Simulation summary

ωB97M-V//ωB97X-D3(BJ) gives gaseous InCpCl (name: chloro(cyclopentadienyl)indium) (remark: not checked against measurements) an adiabatic electron affinity including structural rearrangement of the anion of 3.08 eV. transition-state theory on r²SCAN+rVV10 gives the reaction [C2H3O2]* + Hf(NEtMe)4 → NEtMe* + [C2H3O2]Hf(NEtMe)3 (Hf(NEtMe)4 = tetrakis(ethylmethylamido)hafnium) at a full inhibitor layer of acetic acid (bound by AcOH + NH2* → C2H3O2* + NH3; 4.3 per nm²) on amorphous Si3N4 with 4.3 NH2 and 4.3 NH per nm² (1.16 nm² cell, gas at 10 Pa) (remark: not checked against measurements; crowded by its periodic images; from a constrained structure, not a true saddle; its edge-sharing tetrahedra may be unusually reactive; one patch of a glass that a learned potential made; the slab has a lower form; with estimated vibrations) a log₁₀ of the Arrhenius prefactor for the surface reaction starting from the adsorbed state, in s⁻¹, at 250 °C of 9.9 and a log10 of the surface reaction rate constant relative to the adsorbed state, k in s⁻¹, T = 250 °C of -16.0. TASK on r²SCAN+rVV10 geometries predicts that the 2H polytype of MoS₂ (P63/mmc) with arsenic replacing 6.25% of the sulfur (2.3×10²¹ dopant atoms per cm³) (periodically doped bulk layered solid, neutral dopants, cell held at the pristine r2SCAN+rVV10 size and shape, no spin-orbit interaction) (remark: not checked against measurements) has a depth of the Fermi level below the VBM (pristine host, same hole density, compensating jellium) of 0.735 eV. r²SCAN on HSE06 geometries predicts that a nitrogen-on-oxygen substitution in rocksalt magnesia (charge 0, spin 1/2, about D3d symmetry, nucleus: Mg with 5 O at 2.07 to 2.12 Å and 1 N at 2.14 Å, 2.14 Å from the atom with the most spin, mean of 6 alike) (remark: the isotropic part lacks core polarization) has an A_iso(²⁵Mg) of 0.15 MHz and a b(²⁵Mg) = (A∥ − a)/2 of -0.84 MHz. PBEsol ΔSCF on r²SCAN+rVV10 geometries gives a Si atom (bonded to 4 F, and to W of the surface) of intact adsorbed SiF4 on clean W(110) (θ = 0.88 nm⁻²) (remark: its lab check passed, but had no case like this; partly dissociated, with a bond stretched by over 18%; at best metastable, as a reacted form is lower) a Si 2p3/2 BE (vs. EF, one-point calibration to experiment) of 101.86 eV. r²SCAN predicts that an In atom (bonded to 5 O; 3.34 Å from the defect) at interstitial H (charge -1; as H on metal; nearest metals Ga at 1.7 Å, Zn at 1.8 Å, Ga at 2.5 Å, In at 2.9 Å and In at 3.2 Å) in a-InGaZnO₄ (cooling rate 3 K/ps) (remark: such values missed their lab check, which had only other elements; a learned potential made the glass; usually not the lowest form at this charge) has a quadrupole coupling constant C_Q of ¹¹⁵In of 338 MHz and an EFG asymmetry parameter η of 0.58. ωB97M-V//ωB97X-D3(BJ) gives the gas-phase dissociative electron attachment e⁻ + AlCl(OMe) → AlCl⁻ + OCH3 (remark: not checked against measurements) a 0 K thermochemical threshold energy of 2.57 eV. ωB97M-V//PBE0-D3(BJ) gives the gas-phase reaction TeCl(hmds) → TeCl + hmds (hmds: bis(trimethylsilyl)amido) (remark: not checked against measurements; spin-orbit coupling is treated only roughly) a bond dissociation enthalpy, ΔH_298 of 253.2 kJ mol⁻¹, a ΔG (298 K, 1 bar) of 196 kJ mol⁻¹, a ΔG (500 K, 1 bar) of 157 kJ mol⁻¹ and a ΔG (700 K, 1 bar) of 118 kJ mol⁻¹. rev-vdW-DF2 gives the reaction CHCHCHCHCHCHCCH* + O* → CHCHCHCHCHCHCC* + OH* on Cu(111) (remark: this method missed its lab check; close to its periodic image, so may depend on the cell's size) an activation barrier with respect to the separately adsorbed reactants of 0.72 eV. RPBE ΔSCF on r²SCAN+rVV10 geometries gives an N atom (in C2H6NSi; bonded to 2 C and Si) of reacted SiH3(NMe2) (split into C2H7NSi (on Ru) and 2 × H (on Ru)) on Ru(0001)-(2×2) with 0.25 ML of O in hcp sites (θ = 0.99 nm⁻²) (remark: not checked against measurements; other products may be lower) a core-level N 1s binding-energy shift (relative to N bonded to 2 C and Si in gaseous SiH3(NMe2), after adding the adsorbate-free surface's work function) of -0.63 eV. scalar-relativistic r²SCAN gives an isolated pair of neutral Cu and Ru atoms (lowest electronic state found, positive if the Ru end is positive) a dipole moment μ at an interatomic distance of 0.3 Å of 0.24 D, a dipole moment μ at an interatomic distance of 0.35 Å of 1.61 D, a dipole moment μ at an interatomic distance of 0.4 Å of 2.24 D, a dipole moment μ at an interatomic distance of 0.45 Å of 2.34 D, a dipole moment μ at an interatomic distance of 0.5 Å of 4.91 D and a dipole moment μ at an interatomic distance of 0.6 Å of 3.70 D. GGA-PBEsol predicts that aluminum-vacancy-assisted migration of aluminum-site manganese in alpha-aluminum (path: the lowest for long-range travel) (remark: a rival form or path lies close; it may have changed its form; this method missed its lab check) has a migration energy at -2% biaxial strain in the (111) plane for the most favorable orientation of 1.432 eV. ωB97M-V//ωB97X-D3(BJ) predicts that the gas-phase dissociation TaMeCl3⁻ → TaMeCl2⁻ + Cl (remark: not checked against measurements; a ground state's spin is unsure) has a dissociation energy at 0 K of 4.97 eV. LDA predicts that monoclinic (P21/c) HfO2 with Y on 12.5% of the cation sites and compensating vacancies on 3.12% of the O sites, with the dopants filling adjacent cation planes in turn, normal to the polar phase's a axis (unstrained Hf₂₈Y₄O₆₂ supercell) has an average clamped static dielectric constant of 16.9, a smallest principal static relative permittivity, strain-clamped of 14.2, an intermediate principal value of the clamped static dielectric tensor of 17.6 and a highest principal component of the static clamped-strain permittivity of 18.9. GGA-PBEsol gives an unsupported 1.8-nm-thick nanosheet with (111) faces, made of cobalt in #225 (thickness 9 ML, temperature 300 K, current direction [12̄1]) (remark: not checked against measurements; a lower magnetic state may have been missed) a width-normalized ballistic conductance of 29.8 G₀/nm, a specific ballistic conductance Gb/A of 1.28 ×10¹⁵ S/m², a ballistic conductance per unit area normalised by its bulk value of 0.766, a relative conductivity σ/σ_bulk (constant-τ approximation, same τ for both) of 0.786 and a majority-spin fraction of the ballistic conductance of 38 %. RPBE//r²SCAN+rVV10 predicts that the reaction SiH2Cl2(g) → SiHCl2* + H* (dissociative adsorption; SiHCl2 goes to the Sn atom and H to the Si atom) at the two atoms of one dimer (bare Si and bare Sn) on clean silicon (001) surface with a 2×1 reconstruction (surface cell area 2.36 nm²) (remark: r2SCAN+rVV10 missed its lab check on barriers; the saddle covers only part of the step) has an Ea (relative to the adsorbed state) of 0.28 eV and a saddle-point energy relative to the separated reactants of 0.44 eV.